Calculated properties

crystal & symmetry & case & method & remark & result & measured \\
\hline
Ga3Y & No. 221 & neutral Ga on the Y site (GaY), 32-site supercell, μ_Y at the Y-rich limit & r²SCAN & - & formation energy 4.32 eV & - \\
Ir(0001) surface & No. 194 & slab thickness = 6.6 Å & r2SCAN+SOC & - & work function 5.70 eV & Ir (fcc, Fm-3m): work function 5.27 eV (298 K) \\
Al2InP2Sb(100) surface & No. 119 & slab thickness = 8.2 Å & PBEsol & - & surface energy 0.70 J/m2 & - \\
Pd8Ti & No. 139 & - & r²SCAN & - & lattice constant a 8.299 Å; lattice constant c 3.892 Å; density 11.14 g/cm³; mean distance to the nearest neighbour 2.724 Å; shortest distance between two atoms 2.712 Å & - \\
Al2Mn2V3 & No. 166 & neutral Al-site vacancy (v_Al), periodic cell with 28 atoms & r²SCAN & doubtful & density of states within about 0.4 eV of the Fermi level 0.620 states/eV per atom; largest spin moment on one atom 3.159 μB & - \\
GdLa2O3(10-10) surface & No. 164 & slab thickness = 9.2 Å & HSE06 & - & work function 3.12 eV & - \\
RhSn2 & - & (101) film, about 11 Å thick, with Ga for the outermost Sn & MS-PBEl & - & work function 4.45 eV & - \\
Ag2CuAl2 & R-3m & (10-11) surface, 4.9 Å film & HISS & - & calculated band gap 0.00 eV & - \\
GaAl2N2As & P3m1 & - & SCAN & - & density of states within about 0.4 eV of the Fermi level 0.114 states/eV per atom & - \\
SrTiF6 & Fm-3m & (001) surface, 12.8 Å film & HISS & - & ionization energy 11.47 eV & - \\
Al4CoCu & No. 156 & Si substitutional on Al (SiAl) (next to 9 Al and 3 Cu), 1 out of 16 & r2SCAN+rVV10 & - & density of states within about 0.4 eV of the Fermi level 0.411 states/eV per atom; spin polarisation near the Fermi level -22.04 %; net spin moment of the cell 3.725 μB; largest spin moment on one atom 1.069 μB & - \\
SbS2 & C2/m & Sn substituting for Sb (site 2 of 2), 1 in 12 & HSE06+D3(BJ) & - & calculated widest gap near the Fermi level 1.350 eV; calculated gap between filled and empty levels 0.000 eV & - \\
KZnP & P63/mmc & Ge substituting for P, 1 in 8 & PBEsol & doubtful: the moment doesn't fit the electron count, so bands are partly filled on this k-mesh & net spin moment of the cell 0.556 μB; largest spin moment on one atom 0.107 μB & - \\
L12 NbRu3 & - & Ag substitutional on Nb (AgNb), 1 out of 8 & HSE06 & doubtful & substitution energy 4.01 eV & - \\
LaAsS & Pnma & - & PBEsol & - & volume 23.0 Å³/atom & - \\
ordered Sb2Se0.5Te2.5(100) surface & No. 44 & slab thickness = 6.5 Å & r²SCAN & - & work function 4.64 eV & - \\
Au3Cu2 & Fmmm & - & vdW-DF3-opt2 & - & density of states within about 0.4 eV of the Fermi level 0.290 states/eV per atom & - \\
FrHO & No. 36 & - & HSE12s & - & calculated band gap 4.59 eV & - \\
ordered Mg0.5Zn0.5O(100) surface & No. 129 & slab thickness = 7.5 Å & PBEsol & - & surface energy 1.95 J/m2 & - \\
Si6TaTi2 & No. 21 & - & PET-OMat-S (machine-learned potential) & - & formation energy -0.51 eV/atom & - \\
Bi2RhTi4 & No. 15 & neutral Ti-site vacancy (VTi), periodic cell with 28 atoms & r²SCAN & - & mean outward shift of the defect site's first shell of neighbours -0.032 Å; largest shift of a host atom 0.132 Å & - \\
Ba3In7Mg2 & No. 12 & neutral In-site vacancy (VIn) (6-fold site), 36-atom cell, μi = μi(pure element) & vdW-DF2 & doubtful: it includes the strain energy of another functional's geometry & formation energy 0.30 eV & - \\
NZnZr2(11-20) surface & No. 166 & slab thickness = 6.5 Å & HISS+SOC & - & calculated band gap 0.00 eV & - \\
Ge3Mg4Sr & No. 123 & neutral Mg-site vacancy (VMg), 32-atom cell, μi = μi(pure element) & r²SCAN & - & formation energy 1.19 eV & - \\